Compound & Symmetry & System & Functional & Remark & Result \\
\hline
BN & F$\bar{4}$3m, cubic & substitutional As impurity at the B site, q = +1, S = 1/2, no scattering by free electrons or holes & PBEsol (partly with r²SCAN force constants) + T-matrix and Boltzmann transport & the same calculation in r2SCAN missed its lab check on dopants that give free carriers; the defect's scattering is probably a little low; leaves out scattering by the defect's spin or reorientation; from a small supercell, whose images affect the defect strongly & concentration of defects at which the phonon thermal conductivity at room temperature falls by 10% 2.4e+18 cm⁻³; concentration of defects at which the phonon thermal conductivity at room temperature falls by 50% 4.5e+19 cm⁻³ \\
isolated neutral Zn–Ru atom pair & - & lowest electronic state found, classical scattering, repulsive part of the potential, vs. center-of-mass energy & scalar-relativistic PBE0 & not checked against measurements & σ$_{m}$ at 100 eV 4.11 Å²; σ$_{m}$ at 300 eV 2.57 Å²; σ$_{m}$ at 1000 eV 1.42 Å²; σ$_{m}$ at 3000 eV 0.778 Å² \\
the reaction CH3OH* + F* → CH3O* + HF* on W(110) & - & - & harmonic transition-state theory on rev-vdW-DF2 & this method missed its lab check on barriers; a lower minimum lies just before the saddle & log10 of the forward rate constant in s⁻¹ at 200 °C, per site at unit coverages 8.9; log10 of the forward rate constant in s⁻¹ at 300 °C, per site at unit coverages 9.6; log10 of the forward rate constant in s⁻¹ at 400 °C, per site at unit coverages 10.2 \\
perovskite phase of NdAlO$_{3}$ & - & unstressed R$\bar{3}$c cell, pseudocubic setting a ≤ b ≤ c, monodomain, constant strain, 0 K & LDA & functionals give different space groups & zero-frequency relative permittivity along a 22.6; total (electronic + ionic) dielectric constant along b 22.7; static permittivity ε$_{c}$ 22.7 \\